RPBE run on YAuTe2 (space group P-421m), (001) surface, slab: large finished: oxygen adsorption energy calculated with the RPBE functional = 0.792 eV, RPBE Ead(OOH) = 3.61 eV, ΔE(*O) − ΔE(*OOH) (GGA-RPBE) = -2.82 eV
RPBE run on Co₂Fe (space group P4/mmm), (110) surface finished: oxygen adsorption energy calculated with the RPBE functional = -0.375 eV
RPBE run on Bi₈Zn₃La₄ (space group I4̄2m), (101) surface finished: oxygen adsorption energy calculated with the RPBE functional = -0.89 eV
RPBE run on Be₂Ta₅As (space group I4/mcm), (001) surface finished: oxygen adsorption energy calculated with the RPBE functional = -3.073 eV
RPBE run on HgTe (mercury telluride) (space group F4̄3m), (100) surface (remark: relaxed again to a volume 9% larger than its try's) finished: oxygen adsorption energy calculated with the RPBE functional = 2.102 eV, RPBE Ead(OOH) = 4.97 eV, ΔE(*O) − ΔE(*OOH) (GGA-RPBE) = -2.87 eV
RPBE run on Fe2Ni2Ga (space group R-3m), (01-15) surface finished: oxygen adsorption energy calculated with the RPBE functional = -0.314 eV
RPBE run on kappa-phase W₄Hf₉B, (101̄0) surface finished: oxygen adsorption energy calculated with the RPBE functional = -3.10 eV, carbon adsorption energy calculated with the RPBE functional = 0.42 eV, ΔE_C* − ΔE_O* (RPBE) = 3.52 eV
RPBE run on CoPrGe (space group P4/nmm), (001) surface (remark: relaxed again to a c axis 6% longer than its try's) finished: oxygen adsorption energy calculated with the RPBE functional = -0.66 eV, RPBE Ead(CO) = -0.66 eV, ΔE(*O) − ΔE(*CO) (GGA-RPBE) = -0.01 eV
RPBE run on Mo₅GeB₂ (space group I4/mcm), (001) surface finished: oxygen adsorption energy calculated with the RPBE functional = -1.478 eV
RPBE run on η-Co₃Mo₃C, (111) surface finished: oxygen adsorption energy calculated with the RPBE functional = -1.21 eV, carbon adsorption energy calculated with the RPBE functional = 1.17 eV, ΔE_C* − ΔE_O* (RPBE) = 2.38 eV
RPBE run on ZnYGe (space group P6₃/mmc), (101̄4) surface finished: oxygen adsorption energy calculated with the RPBE functional = -2.051 eV
RPBE run on PtSmP (space group P6̄m2), (101̄1) surface finished: oxygen adsorption energy calculated with the RPBE functional = -1.08 eV, carbon adsorption energy calculated with the RPBE functional = 2.65 eV, ΔE_C* − ΔE_O* (RPBE) = 3.723 eV
RPBE run on Pt₂FeTi (space group I4/mmm), (112) surface finished: oxygen adsorption energy calculated with the RPBE functional = -0.786 eV
RPBE run on Pt₁₀Sr₂H (space group Cmm2), (110) surface, slab: large finished: oxygen adsorption energy calculated with the RPBE functional = -0.11 eV
RPBE run on NbZr₂Ge₂ (space group P4/mbm), (211) surface finished: oxygen adsorption energy calculated with the RPBE functional = -2.72 eV
RPBE run on NbAs (space group P-6m2), (10-10) surface, slab: large finished: oxygen adsorption energy calculated with the RPBE functional = -2.231 eV